Simulation summary

W_Ga + H near the interface of amorphous HfO₂ on amorphous InGa₃Zn₂O₈, 1.5 Å into the amorphous InGa3Zn2O8 from interface 1
functional: r²SCAN
remark: one site in one model; includes a wider rearrangement of the stack; binding against interstitial H probably comes from the glass's unlike sites, not an attraction; not checked against measurements
H binding energy relative to interstitial H 4.9 Å into a-InGa₃Zn₂O₈, positive if bound, E_F at midgap of a-InGa₃Zn₂O₈: 0.54 eV